crystal	symmetry	case	functional	result	experimental value
tetragonal VCrPt2	P4/mmm	double counting: fixed, kelvin: 600	PBEsol+DMFT at 600 K with a fixed double counting	share of the density of states projected onto magnetic ions at the poorer gap edge in dynamical mean-field theory (0 if there is no gap or a wide band sets it) 0.0 %	-
tetragonal RbFeSe2	I-42d	-	r2SCAN+rVV10	enthalpy of formation -0.84 eV/atom	-
beta-vanadium pentoxide	P21/m	-	DD-r2SCANH	calculated energy band gap 3.14 eV	V2O5 (Pmmn): band gap = 2.4 eV
hexagonal CrV3CN3	P-6m2	no spin	DFT (PBE)	rigidity modulus 249 GPa; Young's modulus 596 GPa	-
orthorhombic CsLiHgCl4	Ama2	-	r2SCAN+rVV10	theoretical density 3.66 g/cm^3; formation energy ΔEcp relative to the most competing phases 54 meV/atom; cohesive energy of the solid 2.82 eV/atom	-
rhombohedral CdCr2O7	R-3c	-	r2SCAN+U	calculated energy band gap 2.69 eV	-
CsBr2	I4/mmm	-	G0W0 from r2SCAN, before the exciton	calculated G0W0 band gap without excitonic effects 3.79 eV	-
cubic HfOS (hafnium oxysulfide)	P213	-	DFT (PBE)	bulk modulus B 138 GPa	-
monoclinic NbVBr2Cl2	P2/c	-	r2SCAN+U+rVV10	net spin moment 0.00 μ_B/atom	-
rhombohedral KCd4P3	R-3m	-	hybrid DFT (HSE06)	calculated energy band gap 0.62 eV	-
cubic ScZrFe4	F-43m	-	DFT (r2SCAN)	site magnetic moment (max.) 2.51 μB; saturation magnetization 0.92 T; abs(P(EF)) 19 %; energy by which FM order is favored over the best competing order 177 meV per magnetic atom	-
NaOs2P2	I4/mmm	-	r2SCAN+rVV10	volume per atom 15.4 Å3/atom	-